monoclinic C3 Nb2 Zr2 [C2/m, No. 12], (31$\bar{1}$) face by PET-MAD, on structures that it relaxed and DFT didn't (remark: on (31−1), O nearest to Nb and Zr, H to Zr) -> barrier to splitting adsorbed H2O by a learned potential, which relaxed the structures 0.25 eV, transition-state energy for splitting H2O by a learned potential, which relaxed the structures -0.65 eV
B2 ZrCo [Pm$\bar{3}$m, No. 221], (110) face by PET-MAD, on structures that it relaxed and DFT didn't (remark: on (110), O nearest to Zr, H to Co) -> barrier to splitting adsorbed H2O by a learned potential, which relaxed the structures 0.23 eV, transition-state energy for splitting H2O by a learned potential, which relaxed the structures -0.84 eV